DFT results

substitutional Ru at the Ir site 0.8 Å below the Si-terminated IrSi(011) surface (shortest axis b, longest axis c) was studied in rev-vdW-DF2 (remark: this method missed its lab check on pure metals), where its Ru_Ir defect formation energy with chemical potentials from solid Ru and solid Ir equals 0.45 eV and its seg. energy (ref. like site at depth 3.5 Å, negative favors this site) equals 0.11 eV.
a single tantalum solute atom on a substitutional site 5.4 Å below the (100) surface of copper was studied in BEEF-vdW on rescaled rev-vdW-DF2 geometries (remark: the same calculation in rev-vdW-DF2 missed its lab check on pure metals), where its Ta_Cu defect formation energy with chemical potentials from solid Ta and solid Cu equals 1.16 eV.
S in place of one Ta atom 3.3 Å below the Si-terminated TaSi2(10-12) surface (S relaxes off the site) was studied in rev-vdW-DF2 (remark: this method missed its lab check on pure metals; a host atom moved far off its site; metastable, as a structure with a displaced host atom lies lower), where its substitution energy of S for Ta (S referenced to gas-phase H2S minus H2, Ta to solid Ta) equals 3.32 eV and its seg. energy (ref. like site at depth 4.2 Å, negative favors this site) equals -0.45 eV.
one Ge-for-Al substitution 2.9 Å deep in NiAl(100) with Al termination was studied in BEEF-vdW on rescaled rev-vdW-DF2 geometries (remark: the same calculation in rev-vdW-DF2 missed its lab check on pure metals; the clean slab may be magnetic), where its Ge_Al defect formation energy with chemical potentials from solid Ge and solid Al equals 1.21 eV.
W in place of one Al atom 2.1 Å below the Al/Co-terminated CoAl(110) surface was studied in r²SCAN+rVV10 on rescaled rev-vdW-DF2 geometries (remark: the same calculation in rev-vdW-DF2 missed its lab check on pure metals; the slab may have a lower magnetic state), where its W_Al defect formation energy with chemical potentials from solid W and solid Al equals 1.20 eV and its seg. energy (ref. like site at depth 4.1 Å, negative favors this site) equals -0.66 eV.
one In-for-Si substitution 4.5 Å deep in CoSi2(111) with Si termination was studied in RPBE on rescaled rev-vdW-DF2 geometries (remark: the same calculation in rev-vdW-DF2 missed its lab check on pure metals; the thin clean slab is slightly more stable with its upper planes slid), where its ΔE_sub (In from InH3(g) − 3/2 H2(g), Si to Si(s)) equals 0.34 eV and its seg. energy (ref. like site at depth 6.1 Å, negative favors this site) equals 0.00 eV.
Within BEEF-vdW on rescaled rev-vdW-DF2 geometries, a ferromagnetic Ni(111) slab with one N-for-Ni substitution 2.0 Å below the surface (optimized geometry has N off its nominal site) (remark: the same calculation in rev-vdW-DF2 missed its lab check on pure metals) is found to have a N-for-Ni substitutional energy with μ(N) = E(NH3, gas) − (3/2)E(H2, gas) and μ(Ni) = E(FM bulk Ni) per atom of 2.41 eV and a seg. energy (ref. like site at depth 4.0 Å, negative favors this site) of -0.46 eV.
Within rev-vdW-DF2, a single phosphorus solute atom on a substitutional site 2.3 Å below the (111) surface of platinum (optimized geometry has P off its nominal site) (remark: this method missed its lab check on pure metals) is found to have a ΔE_sub (P from PH3(g) − 3/2 H2(g), Pt to Pt(s)) of -1.10 eV and a seg. energy (ref. like site at depth 4.6 Å, negative favors this site) of -0.69 eV.